Calculated properties

compound, symmetry, theory, result
Ga2V3O8, C2/c, r2SCAN+U, electron effective mass along [100] 4.5 m0; conduction-band effective mass along c 6.0 m0; electron effective mass along the b axis 11 m0
PmPaSe4, C2/m, r2SCAN+rVV10, electron effective mass along the b axis 2.6 m0; conduction-band effective mass along c 4.3 m0